Computed values

When a 2-atom Nb cluster on Si(111), with one CH3 on each top Si atom (unreacted with the surface) is calculated with DFT-PBEsol (remark: the same calculation in r2SCAN+rVV10 missed its lab check; rests on an intact structure that is metastable against reacting with the surface), the total energy difference, heaped or upright configuration minus flat-lying configuration is -0.04 eV.